Calculated properties

beta-MoSi₂, Br substitutional on Si / DD-RSH-CAM (remark: this charge state isn't settled) / dNN(Br–Mo) at q = +1 2.48 angstrom / off-centre displacement of the Br atom at charge +1 0.17 angstrom / dNN(Br–Mo) at q = -1 2.49 angstrom / off-centre displacement of the Br atom at charge -1 0.18 angstrom / dNN(Br–Mo) at q = -3 2.60 angstrom / off-centre displacement of the Br atom at charge -3 0.13 angstrom